Computed values

compound	space group	system	functional	remark	result
CdZnSe2	R3m	self-trapped electron	r2SCAN+rVV10	no self-trapped carrier was found	self-trapping energy 0.00 eV
defect-spinel Al<sub>2</sub>S<sub>3</sub>	-	electron self-trapping	DFT-r2SCAN	no self-trapped carrier was found	self-trapping energy 0.00 eV
Mg(NH3)2Cl2	C2/m	self-trapped electron	r2SCAN+rVV10	The perfect crystal gains by a distortion that a defect or a carrier set off in another calculation, so it is probably unstable at 0 K, and these numbers are for the undistorted form; no self-trapped carrier was found	self-trapping energy 0.00 eV
beta-NaBH<sub>4</sub>	P4<sub>2</sub>/nmc, #137	hole trapped by its own lattice distortion	DFT-r2SCAN	-	self-trapping energy 1.46 eV; energy level above the valence band maximum 3.78 eV; structural distortion energy ΔE<sub>dist</sub> 2.32 eV; barrier height for site-to-site hopping 0.11 eV